LaCO in C2/m
functional: HSE06 hybrid DFT
theoretical bandgap energy: 4.50 eV

AlTe in #160
functional: PBEsol+D3(BJ)
theoretical bandgap energy: 0.78 eV